Q: What does DFT (r2SCAN) give for Mg2HgZn5S8 in P3m1, No. 156?
A: The calculated min. direct gap is 1.573 eV.

Q: What does DFT-PBEsol give for BaCdOPo in P63mc (+2.25% biaxial strain in the (10-10) plane, other dimensions held)?
A: The E_strain is 7.157 meV atom⁻¹ and the ⟨σ_∥⟩ (tension positive) is 1.674 GPa.

Task: estimate the DFT-PBEsol result for scandium(III) sulfide (Sc2S3) in C2/m, No. 12 (-0.75% strain applied along the [010] axis) (remark: doubtful).
Answer: static relative permittivity 21

Q: What does hybrid DFT (HSE06) give for PbMg2SeTe2 in Cm, No. 8?
A: The calculated band-gap energy is 2.0 eV.